First-principles data

[HSE] C6HfSi2Ti3 [P3m1], +1.5% biaxial strain parallel to (0001), zero out-of-plane strain: calculated smallest direct gap = 1.612 eV